| Formula | System | Method | Remark | Result |
|---|---|---|---|---|
| (101) surface of α-cristobalite SiO₂ with a single-silanol density of 4.9 nm⁻² | etch step (*O)2ZrF2 + HF(g) + H2O(g) → (*O)ZrF3···*OH + H2O(g) (HF adding across the Zr-O back bond, with H2O as the proton's relay; once the site has reacted with 1 HF; Zr in place of the reacting Si atom; the site also has a dative bond to *OH), A_cell = 1.63 nm² | r²SCAN+rVV10 | this method missed its lab check on barriers | TS energy relative to isolated reactants -1.66 eV |
| amorphous organosilicate dielectric (SiCOH) containing one -CH3 group per silicon atom (simulated as Si₂₂C₂₂O₃₃H₆₆) | reaction Si-O + H2O → Si-OH + H-O of one molecule with one Si-O bond, site selected as typical, Si–O distance 1.62 Å, first shell of 3 O and 1 C for the attacked Si and 2 Si for the leaving O, Si–O–Si = 168° | r²SCAN on r²SCAN+rVV10 geometries | barely checked against measurements; the glass is a bond-switching model; probably about 0.2 eV too low, to judge by coupled cluster on molecules | saddle-point energy (isolated molecule + pristine glass taken as zero) 1.37 eV; barrier height from the molecule's lowest-energy configuration adjacent to the bond 1.47 eV |
| clean Mo(110) surface | reaction [C5H4N]* + Hf(NMe2)4 → NMe2* + [C5H4N]Hf(NMe2)3* (Hf(NMe2)4 = tetrakis(dimethylamido)hafnium) at a full inhibitor layer of pyridine (bound by pyridine → C5H4N* + ½ H2; 4.6 per nm²), in-plane cell area 1.54 nm² | rev-vdW-DF2//r²SCAN+rVV10 | not checked against measurements; a structure isn't fully relaxed; from a constrained structure, not a true saddle | E_TS relative to the separated reactants 3.19 eV; activation barrier from the adsorbed state 3.78 eV |
| bare C54-TiSi₂(001) slab | reaction Hf(NEtMe)4 → C12H31HfN4* + H* (by C-H scission, with further changes of bonds; Hf(NEtMe)4 = tetrakis(ethylmethylamido)hafnium), in-plane cell area 1.57 nm² | rev-vdW-DF2//r²SCAN+rVV10 | r2SCAN+rVV10 missed its lab check on barriers; other bonds change too; the slab has a lower form | E_TS relative to the separated reactants -1.93 eV |
| TiN(100) (clean surface) | reaction [CH3S]* + Ru(tmm)(CO)3 → [CH3S]Ru(tmm)(CO)2* + CO (Ru(tmm)(CO)3 = tricarbonyl(trimethylenemethane)ruthenium) at a full inhibitor layer of methanethiol (bound by MeSH → CH3S* + ½ H2; 6.2 per nm²), less one molecule per cell,, in-plane cell area 1.78 nm² | r²SCAN+rVV10 | not checked against measurements; an unconfirmed saddle | E_TS relative to the separated reactants 1.50 eV; activation barrier from the adsorbed state 1.85 eV |
| NH₂/NH-terminated amorphous Si₃N₄ (4.3 NH₂/nm², 4.3 NH/nm²) | reaction N-H* + HfCl4 → N-HfCl3* + HCl at a full inhibitor layer of 2,2,6,6-tetramethyl-3,5-heptanedione (enol) (bound by Hthd + NH2* → C11H19O2* + NH3; 1.7 per nm²), less one molecule per cell,, in-plane cell area 1.16 nm² | r²SCAN+rVV10 | not checked against measurements; its edge-sharing tetrahedra may be unusually reactive; one patch of a glass that a learned potential made; the reference layer relaxed to a lower form; the slab has a lower form | E_TS relative to the separated reactants -0.70 eV; activation barrier from the adsorbed state 1.26 eV; E_TS(inhibited) − E_TS(uninhibited), each at its best site 0.59 eV; E(adsorbed products) − E(separated reactants) -0.97 eV; reaction energy from the separated reactants to the separated products -0.54 eV |
| amorphous Al2O3 with 7.2 OH per nm² | reaction O-H* + MoCp2H2 → O-MoH2(C5H5)* + CpH (MoCp2H2 = bis(cyclopentadienyl)dihydridomolybdenum) at a full inhibitor layer of (dimethylamino)trimethylsilane (bound by SiMe3(NMe2) + H* → SiC3H9* + C2H7N; 2.7 per nm²), 1.11 nm² cell | HSE06-D3(BJ)//r²SCAN+rVV10 | not checked against measurements; from a constrained structure, not a true saddle; one patch of a glass that a learned potential made; the slab has a lower form | E_TS relative to the separated reactants 4.08 eV; activation barrier from the adsorbed state 4.82 eV; E_TS(inhibited) − E_TS(uninhibited), each at its best site 3.43 eV |
| bare Pt(111) | reaction Hf(NMe2)4 → Hf(NMe2)3* + NMe2* (Hf(NMe2)4 = tetrakis(dimethylamido)hafnium) at a full inhibitor layer of aniline (bound by aniline → aniline*; 1.8 per nm²), 1.67 nm² cell | r²SCAN+rVV10 | not checked against measurements; an unconfirmed saddle; the inhibitors move aside, over an unknown barrier | E_TS relative to the separated reactants 0.21 eV; activation barrier from the adsorbed state 1.47 eV; E_TS(inhibited) − E_TS(uninhibited), each at its best site 3.59 eV |
| amorphous phase of Si₄O₅N₂ | reaction Si-N + H2O → Si-OH + H-N of one molecule with one Si-N bond, N bound to 3 Si is displaced from Si with 2 O and 2 N ligands, at a single representative 1.73 Å bond forming Si–N–Si angles of 107° and 129° | r²SCAN+rVV10 | barely checked against measurements; a learned potential made the glass; probably about 0.2 eV too low, to judge by coupled cluster on molecules; the attacked bond doesn't fully break | saddle-point energy (isolated molecule + pristine glass taken as zero) 1.25 eV |
| amorphous phase of AlN | reaction Al-N + NH3 → Al-NH2 + H-N of one molecule with one Al-N bond, mean from a sample of 2 typical bonds | r²SCAN on r²SCAN+rVV10 geometries | barely checked against measurements; a learned potential made the glass; probably about 0.2 eV too low, to judge by coupled cluster on molecules; the search is unsure in glasses with a metal; many such bonds gave no path; the molecule may have easier ways to react; at some sites the attacked bond doesn't fully break; at some sites it includes a lasting rearrangement of the glass | saddle-point energy (isolated molecule + pristine glass taken as zero) 3.86 eV |
| (0001) surface of wurtzite CoO bearing 5.7 bridging OH groups per square nanometre, representing cobalt native oxide | reaction [C5H7O2]* + Hf(NMe2)4 → NMe2* + [C5H7O2]Hf(NMe2)3* (Hf(NMe2)4 = tetrakis(dimethylamido)hafnium) at a full inhibitor layer of acetylacetone (enol) (bound by Hacac + OH* → C5H7O2* + H2O; 2.8 per nm²), in-plane cell area 1.40 nm² | r²SCAN+rVV10 | not checked against measurements; a higher saddle may lie on the way; an unconfirmed saddle; other bonds change too | E_TS relative to the separated reactants 2.34 eV; activation barrier from the adsorbed state 3.10 eV |
| bare W(110) | reaction Mo(cht)(CO)3 → Mo(cht)(CO)2* + CO* (Mo(cht)(CO)3 = tricarbonyl(cycloheptatriene)molybdenum), 1.13 nm² cell | optB88-vdW//r²SCAN+rVV10 | r2SCAN+rVV10 missed its lab check on barriers | E_TS relative to the separated reactants -4.82 eV |